Simulation summary

r2SCAN predicts that tetragonal NiW (P4/nmm) has a calculated density of 15.27 g cm⁻³, an atomization energy per atom of 6.20 eV atom⁻¹ and a density of states at the Fermi level of 0.889 per eV per atom.
r2SCAN predicts that orthorhombic ZnCoMn2 (Imm2) has a calculated energy gap of 0.00 eV.
r2SCAN gives a (011)-oriented orthorhombic Co3Mn surface (Immm) a work function Φ of 4.17 eV.
r²SCAN+rVV10 predicts that orthorhombic MgGeN2 (Pna21) has an incompressibility of 165 GPa.